Compound  Symmetry  Case  Method  Remark  Formation energy from the elements [eV per atom]  measured
tetragonal MnCoSbO6  P4_2nm  -  PBE+U  -  -1.67  -
monoclinic PdP2  C2/c  -  PET-OMat-S (machine-learned potential)  -  -0.45  -
rhombohedral Ga3In4P7  R3m  -  MS2  doubtful: it includes the strain energy of another functional's geometry  -0.26  -
tetragonal AlCsH4  I-4m2  -  PBE  -  -0.19  AlCsH4 (phase not stated): formation enthalpy -165 kJ/mol (298 K)
orthorhombic Ta10Ge3Si3  Fmm2  -  PBE  -  -0.46  -
orthorhombic TiW3Se4Te4  Pmm2  -  optB88-vdW  doubtful: it includes the strain energy of another functional's geometry  -0.34  -
orthorhombic PbCdTi2  Pmmm  -  PET-OMAD-S (machine-learned potential)  -  0.00  -
tetragonal AgNaB2Se4  I422  -  PET-OMAD-S (machine-learned potential)  -  -0.22  -
tetragonal Co2SSe  P4mm  -  PBE+D3(BJ)  -  -0.38  -
monoclinic double perovskite CoPb2TeO6  P2_1/c  -  PBE+U  -  -1.48  -
orthorhombic Sn8AuCu  C222  -  LAK  -  0.23  -
monoclinic Ni2CoHfSi4  Pm  -  PET-OMat-S (machine-learned potential)  -  -0.43  -
rhombohedral SnPbAs2  R3m  -  vdW-DF  doubtful: it includes the strain energy of another functional's geometry  0.04  -
Ga2AlN3  P3m1  P3m1 order with 33% unlike pairs  PBEsol  -  -0.92  -
tetragonal MnNiSrAs2  I-4m2  -  r2SCAN  -  -0.79  -
LaTaO4  P-4m2  -  r2SCAN  doubtful: it includes the strain energy of another functional's geometry  -3.20  -
CaS2  I4/mmm  -  PBE+D4  -  -1.35  -
triclinic Mn2CaSi2O8  P1  -  PBE+U  -  -2.79  -
rhombohedral ZnScInO4  R3m  -  r²SCAN+rVV10  doubtful: it includes the strain energy of another functional's geometry  -2.50  -
Ti5C2N3  I4/mmm  -  revTPSS  doubtful: it includes the strain energy of another functional's geometry  -1.49  -
tetragonal ZnGeSi2N4  I-4  -  vdW-DF  -  -0.53  -
orthorhombic WTe2  -  -  LDA  doubtful: it includes the strain energy of another functional's geometry  -0.02  formation enthalpy -38 kJ/mol (single crystal, 298.15 K, fluorine combustion calorimetry)
ScB7N8  Imm2  -  PET-OMat-S (machine-learned potential)  doubtful: it includes the strain energy of another functional's geometry  -0.73  -
trigonal Sn3SSe5  P3m1  -  r²SCAN+rVV10  doubtful: it includes the strain energy of another functional's geometry  -0.45  -
hexagonal Ta2CO  P-6m2  -  PBE  -  -1.12  -
tetragonal Nb2AlKO6  P4/mmm  -  PBE  -  -2.17  -
trigonal InBP2  P-3m1  -  PET-OMat-S (machine-learned potential)  -  0.28  -
orthorhombic MoRe2O9  Cmmm  -  LAK  doubtful: it includes the strain energy of another functional's geometry  -1.84  -
KBiZr2O6  C2/m  -  PBEsol  doubtful: it includes the strain energy of another functional's geometry  -2.58  -
monoclinic MoTiZr2S8  P2/m  -  LDA  doubtful: it includes the strain energy of another functional's geometry  -1.35  -
cubic AlAg2Sc  Fm-3m  -  WC  -  -0.39  -
monoclinic InScO3  Cm  -  PBEsol  -  -2.54  -